DFT results

Q: What does ωB97X-D3(BJ) give for the gas-phase protolysis Hf(CH3O)4 + HBr → Hf(CH3O)3Br + CH3OH?
A: The Hf-Br bond length in the first product (bond formed by the reaction) is 2.53 Å, the Mayer's bond order for the new hafnium-bromine bond in the first-listed product is 0.93, the charge on Hf in the first product from Hirshfeld population analysis is 0.80 e, the H-O distance (new bond, second product) is 0.96 Å and the H–O Mayer bond order in the second product (new bond) is 0.98.